Simulation summary

r2SCAN+SOC predicts that Ba4BiTe2Cl (space group I4/mmm) has a valence spin splitting of 0.00 meV, a valence spin splitting coefficient α of 0.00 eV Å, a conduction spin splitting of 0.00 meV and a conduction spin splitting coefficient α of 0.00 eV Å. r2SCAN+SOC gives orthorhombic BaMgSnAs2 (space group Cmc2_1) a valence spin splitting of 2 meV, a conduction spin splitting of 6 meV and a conduction spin splitting coefficient α of 0.09 eV Å. r2SCAN+SOC gives monoclinic C3H10Br3NSn (space group P2_1) a valence spin splitting of 19 meV, a valence spin splitting coefficient α of 0.24 eV Å, a conduction spin splitting of 130 meV and a conduction spin splitting coefficient α of 1.0 eV Å. r2SCAN+SOC gives orthorhombic C12H9InO6 (space group Pmc2_1) a valence spin splitting of 0.00 meV and a conduction spin splitting of 0.00 meV. r2SCAN+SOC gives orthorhombic C2O2Cl2 (space group Pbca) a valence spin splitting of 0.00 meV, a valence spin splitting coefficient α of 0.00 eV Å, a conduction spin splitting of 0.00 meV and a conduction spin splitting coefficient α of 0.00 eV Å. r2SCAN+SOC gives triclinic C38H22Br2N2O6Zn (space group P-1) a valence spin splitting of 0.00 meV, a valence spin splitting coefficient α of 0.00 eV Å, a conduction spin splitting of 0.00 meV and a conduction spin splitting coefficient α of 0.00 eV Å. r2SCAN+SOC gives C26H19N3O6 (space group C2) a valence spin splitting of 0.00 meV and a conduction spin splitting of 0.00 meV. r2SCAN+SOC predicts that monoclinic C12H8Ag2N8O6 (space group C2/c) has a valence spin splitting of 0.00 meV, a valence spin splitting coefficient α of 0.00 eV Å, a conduction spin splitting of 0.00 meV and a conduction spin splitting coefficient α of 0.00 eV Å. r2SCAN+SOC gives hexagonal BaCaAsH (space group P6_3mc) a valence spin splitting of 78 meV and a conduction spin splitting of 0.00 meV. r2SCAN+SOC predicts that monoclinic C15H12N2O2 (space group P2_1) has a valence spin splitting of 0.00 meV and a conduction spin splitting of 0.00 meV. r2SCAN+SOC gives monoclinic Sr3OTe2 (space group C2/c) a valence spin splitting of 0.00 meV, a valence spin splitting coefficient α of 0.00 eV Å, a conduction spin splitting of 0.00 meV and a conduction spin splitting coefficient α of 0.00 eV Å. r2SCAN+SOC gives orthorhombic CoTaS4 (space group Pmn2_1) a valence spin splitting of 16 meV, a conduction spin splitting of 0.00 meV and a conduction spin splitting coefficient α of 0.16 eV Å. r2SCAN+SOC gives wurtzite beryllium oxide (space group P6_3mc) a valence spin splitting of 0.00 meV and a conduction spin splitting of 0.00 meV. r2SCAN+SOC predicts that rhombohedral Sr2AgO2F (space group R-3m) has a valence spin splitting of 0.00 meV, a valence spin splitting coefficient α of 0.00 eV Å, a conduction spin splitting of 0.00 meV and a conduction spin splitting coefficient α of 0.00 eV Å. r2SCAN+SOC gives monoclinic C8H13N3O5 (space group P2_1) a valence spin splitting of 0.00 meV and a conduction spin splitting of 0.00 meV. r2SCAN+SOC predicts that KCO (space group I4/mmm) has a valence spin splitting of 0.00 meV, a valence spin splitting coefficient α of 0.00 eV Å, a conduction spin splitting of 0.00 meV and a conduction spin splitting coefficient α of 0.00 eV Å.